Simulation summary

- K2AlF5·H2O in No. 63, vacancy on the F sublattice, Wyckoff site 8e at 0.2, 0, 0, growth conditions giving the lowest defect formation energy: r²SCAN with HSE06 band edges midgap formation energy 1.45 eV
- Zn3TeSe2 in No. 9, H interstitial, at the defect's most favorable μ limit: r²SCAN+rVV10 with HSE06 band edges midgap formation energy 2.17 eV